Calculated properties

anti-CdCl2-type yttrium hypocarbide, (11-20)-oriented surface, 10.7 Å thick film; r²SCAN+SOC (remark: doubtful: it includes the strain energy of another functional's geometry); surface energy σ 1.38 J m⁻²
ordered Rb0.5K0.5C (space group Pnma), (010)-oriented surface, 11.4 Å thick film; r²SCAN+D3(BJ)-ATM; surface energy σ 0.35 J m⁻²